Calculations on the (100) surface plane of NbGeAs (space group P4/nmm, tetragonal) (d_slab = 5.3 Å) with PBEsol+DMFT yield a largest local d moment surviving at long times in the paramagnet of 0.277 μ_B, a largest equal-time local magnetic moment of any d shell of 1.791 μ_B and a ratio of the quasiparticle effective mass to the band mass of 1.140.
Calculations on Au₂Cu₃InSn₆ (space group R-3, rhombohedral) with DFT (r2SCAN) yield a calculated VBM–CBM gap of 0.0 eV.
Calculations on the (100) surface plane of Fe₅Ga (space group Cmmm, orthorhombic) (d_slab = 3.9 Å) with DFT (r2SCAN) yield a work function of 4.6 eV.
With SOGGA, we obtain for the (010) surface plane of BaPtNiAl₅ (space group Imm2, orthorhombic) (d_slab = 14.4 Å) an electronic density of states near the Fermi level (within about 0.2 eV) of 0.411 states/eV per atom.